| compound | space group | method | density of states within about 0.2 eV of the Fermi level [states/eV per atom] |
|---|---|---|---|
| intermetallic Hf3In5 | Pmmm, No. 47 | DFT (LDA) | 0.500 |